formula, case, theory, remark, "Pt 4f7/2 binding energy (referenced to the Fermi level, calibrated to one measured line) [eV]", Pt 4f7/2 BE shift from the substrate signal [eV]
clean Pt(111) surface, "surface Pt atom (bonded to H and 9 Pt, and to Si of the adsorbate; 0.2 Å above the adsorbate-free surface's top heavy atom) beside reacted SiH(NMe2)3 (split into C6H18N3Si (on Pt) and H (on Pt)), adsorption density 0.94 nm⁻²", RPBE ΔSCF on r2SCAN+rVV10 geometries, "its lab check passed, but had no case like this; other products may be lower", 71.69, 0.62